Computed values

At the PBEsol level, rock salt AlN with In on 16.7% of the cation sites and Y on 16.7% of the cation sites (stress-free, one quasi-random Al32In8Y8N48 cell) (remark: not checked against measurements) shows a lattice constant a of 4.344 Å.

At the rev-vdW-DF2 level, the band of the umbrella of CH3 bonded to Si (3 modes per cell) at the reacting site after the step SiMe3(NMe2) → SiMe3* + NMe2* on bare Rh(111) (1.0 nm² cell) (remark: such values missed their lab check in r2SCAN+rVV10; the product may have lower forms) shows an intensity-weighted average harmonic wavenumber of 1214 cm^-1.

At the optB88-vdW//rev-vdW-DF2 level, the reaction Co(iPr-amd)2(g) + SiH3N(CH3)2(g) → CoSi(s) + CH3NCH2(g) + 4 CH3CCH(g) + 2 CH3CN(g) + 8 H2(g) + N2(g) (iPr-amd: N,N'-diisopropylacetamidinate) (remark: this method missed its lab check, putting depositions too far uphill) shows an electronic energy of reaction of 12.66 eV, a reaction Gibbs energy at 200 °C with all gaseous species at partial pressures of 1 bar of 0.69 eV, a reaction Gibbs energy at 300 °C with all gaseous species at partial pressures of 1 bar of -1.36 eV and a reaction Gibbs energy at 400 °C with all gaseous species at partial pressures of 1 bar of -3.42 eV.

At the r2SCAN level, N on O's site next to a vacancy of O in monoclinic HfO2 (P21/c) (on the O site with 3 Hf neighbours at a mean 2.08 Å and the O site with 3 Hf neighbours at a mean 2.08 Å, net spin 0 μB at charge +3 and 1 μB at charge +2, in a metastable form at charge +2) (remark: one charge is never the lowest (negative U); such barriers missed their lab check, and real ones can be far lower) shows a Marcus electron-capture barrier, q = +3 of 0.06 eV.

According to r2SCAN, the W_Mo-O_i pair in Mo (Im-3m, no. 229) (cell with 108 lattice sites, defect–defect distance 4.85 Å, 1 bridging host atom, O 6-fold coordinated to Mo) (remark: not checked against measurements) has an E_bind (> 0 attractive, < 0 repulsive) of 0.010 eV.

According to rev-vdW-DF2, a single Mn adatom on clean ZrN(100) (remark: the same calculation in r2SCAN+rVV10 missed its lab check on metal adatoms; the program warned about an electronic state) has an adatom adsorption energy E_ads (gas-phase atom as zero, negative if bound) of -1.976 eV.

At the DD-r2SCAN level, the nitrogen-zirconium pair (N_O–Zr_Si) in alpha-quartz SiO₂ (ground-state structure at each charge state q) (remark: depends on the cell's size; not checked against measurements) shows a trace of the relaxation volume tensor for q = +1, E_F at the VBM of 10.4 Å³, a ΔV_rel (q = +1, E_F = E_C) of 31.0 Å³, a dE_f/dε_∥ ((001) biaxial strain, tension positive, charge state +1, E_F = E_VBM) of -110 meV/%, a rate of change of the formation energy with uniaxial-stress tensile strain along [100], q = +1, Fermi energy at the valence band edge, lowest value over orientations of -117 meV/% and a formation energy change per unit tensile strain under [100] uniaxial stress, highest value over orientations, q = +1, E_F at the valence band maximum of 55 meV/%.

At the PBEsol on HSE06 geometries level, the nitrogen-strontium pair (N_O–Sr_La) in hexagonal La₂O₃ (charge +3, spin 1/2, on the O site with 4 La at a mean 2.39 Å, about C1 symmetry, nucleus: La with 7 O at 2.34 to 2.78 Å, 3.78 Å from the atom with the most spin, mean of 2 alike) (remark: the isotropic part lacks core polarization) shows an A_iso(¹³⁹La) of 15.9 MHz and an axial component T of the ¹³⁹La A-tensor (A∥ = a_iso + 2T) of 3.20 MHz.

According to r2SCAN+rVV10, the etch step I2(g) → I (held as an anion, near the surface but with no covalent bond to it) + I (on a further Si), with the surface's Si-Si parted, and Si-H formed (the first reaction of I2 near the Si-Si back bond of (*Si)SiI3; once the site has reacted with 2 HI) on Si(100)-(2×1):H with one H per dimer atom (1.18 nm² slab model) (remark: the saddle covers only part of the step) has a ZPE correction to E_a (adsorbed state → TS) of 0.00 eV and a ZPE(TS) − ZPE(separated reactants) of 0.01 eV.

According to r2SCAN+rVV10//rev-vdW-DF2, CH₃CCH adsorbed on the ZrAl₃(110) surface, D0₂₃ structure, Al-terminated (remark: the same calculation in rev-vdW-DF2 missed its lab check) has a binding energy to the surface (negative if bound) of -2.59 eV and an E_form using CH₄ gas and H₂ gas as references of 2.72 eV.

At the RPBE//r2SCAN+rVV10 level, the reaction AlCl3(g) → AlCl2* + Cl* (dissociative adsorption; AlCl2 goes to the C atom and Cl to the Si atom) at two bonded surface atoms (bare Si and bare C) on otherwise H-covered 4H-SiC(11-20) (1.07 nm² cell) (remark: r2SCAN+rVV10 missed its lab check on barriers; a higher saddle may lie on the way; the saddle covers only a later part of the step) shows an activation energy measured from the first image of the path of 0.00 eV and an E(TS) − E(separated reactants) of -1.56 eV.

According to PBEsol, wurtzite ZnO with Ce on 4.17% of the cation sites and compensating vacancies on 4.17% of the cation sites (stress-free, one quasi-random Zn44Ce2O48 cell) (remark: not checked against measurements) has a k_t² of 4.9 %.

At the r2SCAN level, the gold interstitial in rutile GeO₂ shows a minimum Au–O interatomic distance in charge state +5 of 1.91 Å, a minimum Au–O interatomic distance in charge state +4 of 1.91 Å, a minimum Au–O interatomic distance in charge state +3 of 1.89 Å, a minimum Au–O interatomic distance in charge state +2 of 1.94 Å and a minimum Au–O interatomic distance in charge state +1 of 2.02 Å.

At the RPBE//rev-vdW-DF2 level, CH₃ on ruthenium(0001) with a Me-amd precoverage of 3.1 per nm² (1.59 nm² cell, Me-amd: N,N'-dimethylacetamidinate) (remark: the same calculation in rev-vdW-DF2 missed its lab check on clean surfaces; the clean surface's cell may differ in width) shows a ΔΔE_ads vs. clean surface (positive = weaker binding) of 1.11 eV.

According to B3LYP-D4/C-PCM, the 2nd intermediate of Si-N scission in SiCN wet etching (etchant HF, water solvent, cluster model SiF₃-NHCH₃) (3 further explicit waters, etchant at 1 mol/L, associative path; at this point: adduct) has a Si–N distance to the leaving group of 1.905 Å.

According to HSE06, the lanthanum-hydrogen pair (La_Hf–Hᵢ) in ZrHfO₄ (Pc, no. 7) (polar orthorhombic phase, Hf and Zr in alternate (001) planes, charge -1, spin 1/2, about C1 symmetry, nucleus: H with 1 O at 1.02 Å, 1 Hf at 2.42 Å and 1 La at 2.46 Å, part of the defect, 2.63 Å from the atom with the most spin) (remark: this charge is never the stable one) has a weakest principal component of the ¹H hyperfine interaction of 2.13 MHz, a ¹H principal hyperfine coupling constant (intermediate in magnitude) of 4.74 MHz and a ¹H HFC A_zz (principal value of largest magnitude) of 61.6 MHz.

According to PBEsol on HSE06 geometries, an O vacancy (charge +2; 3.5 Å into the amorphous HfO2 from the SiO2/HfO2 interface nearest the channel's upper face; nearest its centre are O at 0.3 Å, Hf at 2.1 Å and Hf at 2.2 Å) in a stack of film of HfO₂ on SiO₂-covered Si(001) (remark: atoms' shifts narrowly missed their lab check; one small model of the interface; atoms move off their sites; the defect has rebonded away from its first site) has a defect-induced O 1s XPS binding energy shift in the initial-state approximation for an atom located 2.8 Å from the center of the defect, ranked 3rd of the 3 types there in descending order of value of 0.06 eV, a defect-induced ΔE_B(O 1s) (initial state, one atom 2.8 Å from the defect center, 2nd highest of 3 distinct values there) of 0.18 eV, a defect-induced O 1s BE shift without final-state effects (one atom 2.8 Å from the defect center, maximum signed value of the 3 site types there) of 0.34 eV, a defect-induced initial-state O 1s core-level shift for one atom 3.0 Å from the defect center of 0.18 eV, an initial-state O 1s BE shift due to the defect for the atom with the lower of 2 distinct values 3.1 Å from its center of 0.08 eV and an initial-state O 1s core-level shift (CLS) in binding energy due to the defect for a single atom at 3.1 Å from its centre (higher in value of 2 inequivalent sites there) of 0.14 eV.

At the PBEsol ΔSCF on r2SCAN+rVV10 geometries level, a C atom (in C2H6N; bonded to 3 H and N; one of 2 alike) of the adsorbed product of the step Ti(NMe2)4 → Ti(NMe2)3* + NMe2* on adsorbate-free W (110) facet (surface coverage 0.88 nm⁻²) (remark: not checked against measurements; the product may have lower forms) shows a core-level C 1s binding-energy shift (relative to C bonded to 3 H and N in gaseous Ti(NMe2)4, a mean over 8 such atoms, after adding the adsorbate-free surface's work function) of -0.60 eV.

At the r2SCAN level, an O atom (bonded to 4 Zn; 2.61 Å from the defect) at an O vacancy holding one H (charge +1; as H on metal; the missing O was bonded to 4 Zn; nearest metals Zn at 1.6 Å, Zn at 2.0 Å, Zn at 2.1 Å, Zn at 2.9 Å and Zn at 3.5 Å) in a-Ga-Zn-O (cation ratio Ga:Zn = 1:5) (remark: not checked against measurements; a learned potential made the glass; without the cell's charged background, about 0.2 eV higher per unit of positive charge; with the core hole its sign may differ) shows an initial-state ΔBE(O 1s) vs. the O mean in the defect-free film of -0.11 eV and an initial-state contribution to the O 1s binding energy shift, referenced to the same atom with no defect present of -0.24 eV.

According to DD-PBE0 on HSE06 geometries, the magnesium-vacancy pair (Mg_C–Vac_C) in cubic diamond (C) (charge -1, spin 3/2, about C2h symmetry, nucleus: C with 3 C at 1.49 to 1.51 Å and 1 Mg at 2.09 Å, with the most spin, mean of 4 alike) (remark: the ground state is unsure) has a carbon-13 contact hyperfine coupling of 44.8 MHz, a ¹³C anisotropic hyperfine parameter b (A∥ = a + 2b) of 15.6 MHz and a Voronoi spin population of the atom of 0.410 electrons.

At the rev-vdW-DF2//r2SCAN+rVV10 level, the reaction Hf* + 4 F* + 2 HCl(g) → Hf vacancy + HfF2Cl2(g) + 2 HF(g) at a top Hf atom (originally bonded to 6 F) on HfF₄ (-111) surface (A = 1.78 nm² per surface cell) (remark: r2SCAN+rVV10 missed its lab check on which materials etch) shows a ΔE_overall per atom removed of 2.77 eV.

According to ωB97M-V/SMD//B3LYP-D4, the Si-C bond-breaking step in wet etching of low-k OSG (modeled by the Si(OH)₂F-CH₃ cluster) by HF plus H₃O⁺ in water (associative reaction path, 1 M etchant as a preformed complex, 3 added explicit waters) (remark: this method missed its lab check) has a Gibbs energy of activation at 25 °C taken as the largest increase from the reactants or any preceding minimum of 150.1 kJ/mol and a per-bond log10 TST rate (rate in s⁻¹) for 1 M preassociated etchant at T = 25 °C of -13.5.

According to r2SCAN, a strontium-on-gallium substitution in GaInZnO₄ (R3m, no. 160) has a number of unpaired electrons per defect of charge +1 of 0.0.

According to r2SCAN, an O atom (bonded to 1 Ga and 3 Zn; 3.49 Å from the defect) at interstitial H (charge -1; as a hydroxyl; nearest metals Ga at 2.5 Å, Zn at 2.5 Å, In at 3.0 Å, In at 3.0 Å and Ga at 3.0 Å) in amorphous oxide with a metal composition of In:Ga:Zn = 1:3:6 (remark: such values missed their lab check; a learned potential made the glass; it may ionize in a larger cell; metals trap two of the electrons, and in HSE06 such forms are almost never as stable as charge +1) has a C_Q(¹⁷O) of -2.57 MHz and an electric field gradient asymmetry parameter of 0.38.